Simulation summary

When ordered MgTe0.2Se0.8 in I4/m, #87 is calculated with the study of doping limits (r2SCAN+rVV10, against HSE06's band edges), the p-type dopability limit above the valence band edge is 0.23 eV, the n-type doping limit below the conduction band minimum is -0.34 eV and the larger of the doping-limit offsets E_C − E_lim(n) and E_lim(p) − E_V is 0.23 eV.
When the barium magnesium oxide BaMgO2 in P3_121, #152 is calculated with r2SCAN+rVV10, the mass per unit volume is 4.79 g/cc, the energy above the convex hull of competing phases is 68 meV per atom and the cohesive energy is 5.30 eV atom⁻¹.
We ran TASK on the beryllium tantalum nitride Be3TaN3 in P-6m2, #187 and found that its calculated band gap is 1.88 eV.
We ran DFT-r2SCAN on Si9O17 in P3_1, #144 and found that its mass per unit volume is 2.65 g/cc, its energy above the convex hull of competing phases is 38 meV per atom and its cohesive energy is 6.40 eV atom⁻¹.